Formula, Space group, Theory, Result
L12 ScIr3, Pm-3m, PBEsol + SOC, superconducting gap 0.73 meV; gap spread 33 %; London penetration depth 45 nm; coherence length 66 nm; Sommerfeld coefficient with phonon enhancement 19 mJ/(K² mol of formula units); states of both spins at Fermi level 1.19 per eV per atom
HfZr2Pt4Sb4, I-42m, r2SCAN meta-GGA, "rms displacement at 298 K (Sb, c) 0.071 Å; rms displacement at 298 K (Sb, perpendicular to c) 0.072 Å"